AgRuO4F (space group C2/m)
functional: r2SCAN
electrons per atom (filled shells, Ag 4d): 9.5
band centre from the valence band top (filled shells, Ag 4d): -2.50 eV
electrons per atom (filled shells, Ru 4d): 5.1
band centre from the valence band top (filled shells, Ru 4d): -7.32 eV
electrons per atom (filled shells, O 2p): 4.6
band centre from the valence band top (filled shells, O 2p): -4.59 eV

Ba2AuGa3Al4 (space group P-4m2)
functional: r2SCAN
absorption of a small sphere in water (400 to 700 nm): 12 μm²/μm³
absorption of a small sphere in water (700 to 1350 nm): 5.9 μm²/μm³

NH4Li(H2PO4)2 (space group P21/c)
functional: r2SCAN+rVV10 shifted to the HSE06 gap
refractive index at 589 nm (along c): 1.52
refractive index at 589 nm (along b): 1.53
refractive index at 589 nm (perpendicular to the bc plane): 1.55

La3AlC (space group Pm-3m)
functional: r2SCAN
shear modulus: 37.1 GPa
Young's modulus: 91.7 GPa
Poisson ratio: 0.24
density: 5.32 g/cm³
hydrostatic bulk modulus: 58.0 GPa
universal anisotropy index: 0.01

Mg3PtO2(BO3)2 (space group C2/m)
functional: r2SCAN
elastic constant (C44): 53.4 GPa
elastic constant (C55): 103 GPa
elastic constant (C66): 46.9 GPa
elastic constant (C15): -9.8 GPa
elastic constant (C25): -12.3 GPa
elastic constant (C35): 15.4 GPa

CrRh2O6 (space group P42/mnm)
functional: r2SCAN
remark: metallic, and in good metals electrons carry most of the heat
bulk over shear modulus: 2.43
longitudinal sound speed: 7.77 km/s
transverse sound speed: 4.00 km/s
mean sound speed: 4.48 km/s
Debye temperature: 618 K
minimum lattice thermal conductivity: 1.9 W/(m K)

Y10B2Br15 (space group P-1)
functional: r2SCAN+rVV10
formation energy: -1.77 eV/atom

La6GeSe4 (space group Cmcm)
functional: r2SCAN+rVV10
mean Bader charge (La): 1.36 e
mean Bader charge (Ge): -2.07 e
mean Bader charge (Se): -1.53 e